PBEsol on HSE06 geometries run on 4H-CSi, C antisite on the Si site paired with Mg incorporated on the Si sublattice, 4H polytype, charge 0, spin 1, on the hexagonal site of Si and the quasi-cubic site of Si, about C1 symmetry, nucleus: Si with 4 C at 1.82 to 1.89 Å, 1.86 Å from the atom with the most spin (remark: the ground state is unsure; the isotropic part lacks core polarization) finished: A_iso(²⁹Si) = 15.7 MHz, ²⁹Si dipolar hyperfine coupling T (A∥ = a_iso + 2T) = 0.17 MHz